{"formula": "Hg2P2O7·2H2O", "sg": "No. 2", "case": "substitutional indium impurity at the mercury site (In_Hg), Wyckoff position 2i (0.26, 0.64, 0.26)", "xc": "r2SCAN with HSE06 band edges", "remark": "further charges may be stable", "zero phonon line (hole capture at charge 0) [eV]": 3.06, "relaxation energy (hole capture at charge 0) [eV]": 1.32, "mean phonon energy (hole capture at charge 0) [meV]": 60, "classical barrier to nonradiative capture (hole capture at charge 0) [eV]": 0.58, "emission peak if radiative (hole capture at charge 0) [eV]": 1.74, "emission width at 300 K (hole capture at charge 0) [eV]": 0.73}